| crystal | case | theory | remark | result |
|---|---|---|---|---|
| Si(100)(2×1) with two Br atoms per dimer (one on each Si) | etch step (*Si)2SiBr2 + HF(g) → (*Si)SiBr2F + *SiH (HF breaking the Si-Si back bond; once the site has reacted with 1 Br2), periodic slab with a lateral area of 1.18 nm² | rev-vdW-DF2//r2SCAN+rVV10 | not checked against measurements; includes the strain of a crowded layer; one ligand starts as a bridge to another atom | initial-state adsorption energy Ead (negative for binding) -0.19 eV; ΔE_rxn from isolated reactants to product -0.60 eV; ΔEr for the best of the sites examined (separated reactants to product) -1.41 eV |
| α-cristobalite SiO2(101) with 4.9 NH2 per nm² | reaction N-H* + WF6 → N-WF5* + HF (first ligand exchange), 1.63 nm² cell | rev-vdW-DF2//r2SCAN+rVV10 | not checked against measurements; the surface is metastable, as it has a lower form | reactant Ead (negative for exothermic adsorption) -0.71 eV; net energy change from isolated reactants to isolated products 0.33 eV; energy of the separated products relative to the separated reactants for the best site identified 0.18 eV; relative energy of the adsorbed product state before desorption (separated reactants = 0) -0.40 eV; energy required to desorb the gaseous product 0.73 eV |
| clean Ge(111) 2×2 surface with Ge adatoms | reaction PH2C(CH3)3(g) → PHC(CH3)3* + H* (dissociative adsorption; PHC(CH3)3 goes to the Ge rest atom and H to the Ge adatom) at an adatom and the nearest rest atom (bare Ge and bare Ge), 1.66 nm² slab cell | HSE06-D3(BJ)//r2SCAN+rVV10 | not checked against measurements | pre-reaction adsorption energy, negative when bound -1.08 eV; energy of reaction, from isolated reactants to product -1.30 eV |